1. O vacancy near the interface of orthorhombic Hf0.5Zr0.5O2(100) on amorphous SiO2, d = 4.5 Å from interface 2 into the orthorhombic Hf0.5Zr0.5O2 layer, nearest neighbours 1 Hf, 2 Zr: hybrid DFT (HSE06) (remark: one site in one model; this method missed its lab check) vertical level above valence band of orthorhombic Hf0.5Zr0.5O2 (charge +1 to 0) 4.96 eV, lattice relaxation energy following the vertical +1 → 0 transition 0.93 eV, vertical level above valence band of orthorhombic Hf0.5Zr0.5O2 (charge 0 to +1) 3.06 eV, lattice relaxation energy following the vertical 0 → +1 transition 0.97 eV, mass-weighted distortion ΔQ (+1/0) 3.0 amu^½ Å